DFT results

r2SCAN gives Mg<sub>4</sub>B<sub>6</sub>O<sub>13</sub> (I-43m) a largest linear electro-optic coefficient of 0.43 pm/V, a maximum electro-optic figure of merit n³r of 1.93 pm/V, a largest electro-optic n³r normalised to the permittivity along the field of 0.29 pm/V and an optical refractive index of 1.648.